BLYP gives GeN$_{2}$OSi (#8) ((001)-plane biaxial strain: +3%, cell clamped out of plane) a calculated E$_{gap}$ of 2.9 eV.